Computed values

* AuGa2 in Fm-3m, (331) surface: r²SCAN surface energy γ 0.8 J m-2
* In₂GeO₂N₂ (1 0 0) surface in #74: r2SCAN+rVV10 surface energy γ 1.3 J m-2
* Ag₂ZnI₄ (1 0 2) surface in #82: r²SCAN surface energy γ 0.2 J m-2
* Cu₃Al (2 2 1) surface in #12: r²SCAN surface energy γ 1.6 J m-2
* ordered Mg₀.₂₅Zn₀.₇₅Te (0 0 1) surface in #121: r2SCAN+rVV10 surface energy γ 0.5 J m-2
* CaCo₂Si₂ (1 0 5) surface in #139, spin-paired calculation: PBEsol surface energy γ 1.7 J m-2
* Cr₃Tc₂C₄ (10-14) surface in #160, spin-paired calculation: r²SCAN surface energy γ 3.1 J m-2
* ordered LiIn₀.₅Al₀.₅ (2 1 0) surface in #216: r²SCAN surface energy γ 0.8 J m-2
* SrLa₃Al₆Th₄Si₆O₁₀ (0001) surface in #160: r²SCAN surface energy γ 1.0 J m-2
* MgSi₂C₂ (0001) surface in #194: r²SCAN surface energy γ 1.7 J m-2
* HgCd₂ (11-20) surface in #194: r2SCAN+rVV10 surface energy γ 0.6 J m-2
* Al₂SnTe (2 1 1) surface in #122: r²SCAN surface energy γ 0.6 J m-2
* MgRh2Se4 in Fd-3m, (311) surface: r2SCAN+rVV10 (remark: may be polar) surface energy γ 1.1 J m-2
* Mn₂FeN₃ (1 1 6) surface in #139: r²SCAN surface energy γ 1.4 J m-2
* TlGeTe2 in Pbam, (230) surface: r2SCAN+rVV10 (remark: may be polar) surface energy γ 0.3 J m-2
* Bi2TiO5 in Cmc21, (010) surface: r²SCAN surface energy γ 0.7 J m-2